Calculated properties

Crystal & Space group & System & Theory & Result \\
\hline
Mg4Co & C2/c, #15 & - & PBEsol & a-axis length 7.868 Å; unit-cell edge length b 12.61 Å; unit-cell edge length c 5.103 Å; calculated density 2.687 g/cm3; mean nearest-neighbour distance 2.615 Å; lattice parameter β (conventional cell) 130.3 deg \\
CaFeNiSi2 & I-4m2, #119 & Cr_{Fe}, on 1 of 5 sublattice sites & PBEsol & substitution energy 0.78 eV \\